crystal & symmetry & case & functional & density of states within about 0.4 eV of the Fermi level [states/eV per atom] \\
\hline
tetragonal MgLa$_{2}$Rh$_{4}$Si$_{3}$ & P$\bar{4}$m2 & Rh$_{\mathrm{Si}}^{0}$ center (5-fold site), 30-atom simulation cell & r²SCAN & 0.521 \\